| crystal | system | method | remark | result |
|---|---|---|---|---|
| a-In-Ga-O (cation ratio In:Ga = 1:5) | Ga atom (neighbours O at 1.82, 1.86, 1.87 and 1.93 Å; nearest metal Ga at 2.88 Å; 2.46 Å from the defect) at interstitial H (charge +1; as a hydroxyl; nearest metals Ga at 2.5 Å, In at 2.6 Å, Ga at 2.6 Å, Ga at 2.7 Å and In at 2.8 Å) | r2SCAN | such values missed their lab check; a learned potential made the glass | gallium-71 quadrupolar coupling C_Q 22.2 MHz; EFG asymmetry parameter η 0.11 |
| near-interface Ga dangling bond (three N neighbours) with an extra F, SiO2 on GaN(1-100) | 0.6 Å into the GaN from interface 1 | HSE06 | one site in one model; shallow levels aren't counted; a lower structure may be missing | lowest-energy charge state over the entire GaN bandgap 0.00 e |